DFT results

TmAsS [No. 62] / r2SCAN meta-GGA / S quadrupolar coupling constant C$_Q$ (absolute value): 4.43 MHz / highest S NQR frequency: 2.22 MHz
KCd5Cl11 [C2/m] / r2SCAN+rVV10 / mean atomic volume: 26.3 Å3/atom
K7NbP4 [Pmn21] / r2SCAN+rVV10 / enthalpy of formation: -0.59 eV atom⁻¹
ScBa$_2$Sb$_2$ [No. 72] / HSE06 hybrid DFT / size of the largest magnetic moment inside any scandium atomic sphere: 0.48 μ_B
Co$_2$NbYSb$_2$ [No. 31] / r2SCAN meta-GGA / Y 4d electron count per atom (filled states): 2.4 / centre of gravity of the occupied Y 4d states with respect to the top of the valence band: -2.13 eV / Nb 4d electron count per atom (filled states): 4.3 / centre of gravity of the occupied Nb 4d states with respect to the top of the valence band: -2.25 eV / Co 3d electron count per atom (filled states): 8.0 / centre of gravity of the occupied Co 3d states with respect to the top of the valence band: -1.28 eV
Au$_2$Sr$_2$Ba [No. 127] / r2SCAN meta-GGA / position of the reflectivity dip: 440 nm / R at the reflectance dip: 37 %
Mo$_3$W$_2$V$_2$ [No. 12] / r2SCAN meta-GGA / principal EFG component V$_{zz}$ at the V site: -0.31 ×10²¹ V/m² / asymmetry parameter η of the V EFG tensor: 0.66 / V quadrupolar coupling constant C$_Q$ (absolute value): 0.389 MHz / highest V NQR frequency: 0.079 MHz / principal EFG component V$_{zz}$ at the W site: 1.39 ×10²¹ V/m² / asymmetry parameter η of the W EFG tensor: 0.29
C$_{13}$H$_9$CdN$_5$S$_5$ [No. 2] / r2SCAN+rVV10 / mean atoms-in-molecules (AIM) charge on Cd: 1.24 e / mean atoms-in-molecules (AIM) charge on C: 0.27 e / mean atoms-in-molecules (AIM) charge on N: -1.38 e / mean atoms-in-molecules (AIM) charge on H: 0.16 e / mean atoms-in-molecules (AIM) charge on S: 0.13 e
InAu$_4$ [No. 14] / r2SCAN meta-GGA / interband ε$_2$ at 0.5 eV: 81 / interband ε$_2$ at 0.75 eV: 52 / interband ε$_2$ at 1 eV: 43 / interband ε$_2$ at 1.25 eV: 34 / interband ε$_2$ at 1.5 eV: 24 / interband ε$_2$ at 2 eV: 15
AgScGe [No. 189] / r2SCAN meta-GGA / interband ε$_2$ at 0.5 eV: 13 / interband ε$_2$ at 0.75 eV: 19 / interband ε$_2$ at 1 eV: 28 / interband ε$_2$ at 1.25 eV: 28 / interband ε$_2$ at 1.5 eV: 23 / interband ε$_2$ at 2 eV: 20
MgV$_2$O$_5$B [No. 55] / r2SCAN+U / mean atomic volume: 9.7 Å3/atom
Nd$_5$Ge$_3$C [No. 193] / r2SCAN meta-GGA / mean imaginary dielectric constant ε₂ due to interband transitions at wavelengths of 800 to 2500 nm: 22
CuRa$_2$O$_2$Br [No. 166] / r2SCAN+rVV10 / electron effective mass m*: 0.52 m0
Mn$_3$Cu$_3$Te$_2$O$_{16}$ [No. 8] / r2SCAN+U / net magnetic moment μ: 0.33 μ_B/atom
K3I2Br [Immm] / r2SCAN+rVV10 / conduction-band density-of-states effective mass: 0.35 m0 / conduction-band effective DOS at 300 K: 5.2e+18 per cm³ / gap to the next-higher conduction band: 1.61 eV / hole effective mass: 1.8 m0 / m*$_{DOS}$,h: 2.1 m0 / effective density of states at the valence band edge at 300 K: 7.8e+19 per cm³
FrMgPO4·6H2O [No. 216] / r2SCAN meta-GGA / H–O nearest-neighbor distance: 0.99 Å / P–O nearest-neighbor distance: 1.55 Å / Mg–O nearest-neighbor distance: 2.07 Å / Fr–O nearest-neighbor distance: 3.57 Å